According to PBEsol, hexagonal PuIr3B2 [P6/mmm] (ε_biax = +1.6% in the (0001) plane) has a frequency of the lowest Γ-point optical mode (negative values denote imaginary frequencies) of 83.75 cm-1.
According to PBEsol, cubic Ta7Fe [Im-3m] has a frequency of the lowest Γ-point optical mode (negative values denote imaginary frequencies) of 72.45 cm-1.
At the PBEsol level, monoclinic La3AgO6 [P2/m] shows a frequency of the lowest Γ-point optical mode (negative values denote imaginary frequencies) of 57.83 cm-1.
At the MACE-MPA-0 (machine-learned potential) level, Rh8Li3ZnGe4 [I4/mmm] shows a frequency of the lowest Γ-point optical mode (negative values denote imaginary frequencies) of 91.77 cm-1.
According to r2SCAN, YPd2Al3 [P6/mmm] has a frequency of the lowest Γ-point optical mode (negative values denote imaginary frequencies) of 130.3 cm-1.
According to rev-vdW-DF2, rhombohedral ordered Hg0.5Cd0.5S0.5Te0.5 [R3m] ((0001) biaxial strain, ε∥ = +2%, ε⊥ = 0) has a frequency of the lowest Γ-point optical mode (negative values denote imaginary frequencies) of 20.34 cm-1.
At the PET-OMat-S (machine-learned potential) level, cubic Mg3Cu3P4 [P-43m] shows a frequency of the lowest Γ-point optical mode (negative values denote imaginary frequencies) of 71.71 cm-1.
At the PBEsol level, orthorhombic Mg3MnO4 [Cmmm] (remark: not the ground state) shows a frequency of the lowest Γ-point optical mode (negative values denote imaginary frequencies) of 155.2 cm-1.